ωB97M-V//r2SCAN+rVV10 gives W(CO)6 on clean Si(100)-p(2×2) with buckled dimers (coverage 0.85 per nm², reacted: split into WC5O5 (on Si) and CO (on Si), 1 W-C bond opened) (remark: the same calculation in r2SCAN+rVV10 missed its lab check; other products may be lower) an adsorption energy with surface reaction, referenced to the gas-phase molecule (exothermic negative) of -1.90 eV. r2SCAN+rVV10 predicts that SiMe3Cl adsorbed on aminated monoclinic HfO2(001), with 3.8 bridging NH2 and 3.8 bridging OH per nm² (coverage 0.95 per nm², reacted: split into SiC3H9 (on N) and Cl (on Hf), 1 Si-Cl bond opened) (remark: not checked against measurements; the surface is metastable, as it has a lower form; other products may be lower) has an adsorption energy with surface reaction, referenced to the gas-phase molecule (exothermic negative) of -1.07 eV. HSE06-D3//r2SCAN+rVV10 gives acetylacetone (enol) adsorbed on dried amorphous SiO2, with strained, exposed Si and 1.4 free OH per nm² (coverage 0.69 per nm², reacted: split into C5H7O2 (on Si) and H (on O), 1 O-H bond opened) (remark: the same calculation in r2SCAN+rVV10 missed its lab check; one small patch, and a learned potential made the glass; the surface is metastable, as it has a lower form; other products may be lower) an adsorption energy with surface reaction, referenced to the gas-phase molecule (exothermic negative) of -2.66 eV. rev-vdW-DF2//r2SCAN+rVV10 gives atomic N adsorbed on β-Si3N4(0001) with 6.0 NH2 and 6.0 NH per nm² (coverage 0.67 per nm², reacted: NH (with H from the surface, on N)) (remark: not checked against measurements; other products may be lower) an adsorption energy with surface reaction, referenced to the gas-phase molecule (exothermic negative) of -3.03 eV. ωB97M-V//r2SCAN+rVV10 predicts that H2S adsorption complex on hydroxylated α-Al2O3(1-102) (4.1 terminal OH/nm², 4.1 bridging OH/nm²) (coverage 0.82 per nm², reacted: split into SH (on Al) and H (on O), 1 S-H bond opened) (remark: not checked against measurements; other products may be lower) has an adsorption energy with surface reaction, referenced to the gas-phase molecule (exothermic negative) of -1.54 eV. rev-vdW-DF2 gives acetone adsorbed on Co(0001), with a full layer of H in fcc hollows (coverage 1.19 per nm², reacted: C3H7O (with H from the surface, on Co)) (remark: not checked against measurements; other products may be lower) an adsorption energy with surface reaction, referenced to the gas-phase molecule (exothermic negative) of -0.65 eV. r2SCAN+rVV10 predicts that hexafluorobutadiene adsorbed on Ge(100)-(2×1), with one H on each dimer atom (coverage 0.78 per nm², reacted: C4HF6 (with H from the surface, on Ge), 1 C-F bond opened and 1 C-F bond formed) (remark: not checked against measurements; other products may be lower) has an adsorption energy with surface reaction, referenced to the gas-phase molecule (exothermic negative) of -2.47 eV. RPBE-D3//r2SCAN+rVV10 predicts that HCHO adsorbed at the hydroxylated (001) surface of anatase TiO2, with a terminal OH density of 4.7 nm⁻² (coverage 0.78 per nm², reacted: CH3O2 (with OH from the surface, on Ti)) (remark: not checked against measurements; the real surface's reconstruction is left out; other products may be lower) has an adsorption energy with surface reaction, referenced to the gas-phase molecule (exothermic negative) of -0.79 eV.